DFT results

With optB88-vdW, we obtain for ordered Mn8Si0.5Ge0.5 [C2/m, no. 12] (remark: doubtful: it includes the strain energy of another functional's geometry) a mixing energy relative to Mn8Si and Mn8Ge in the I4/mmm structure of 1.072 meV per atom.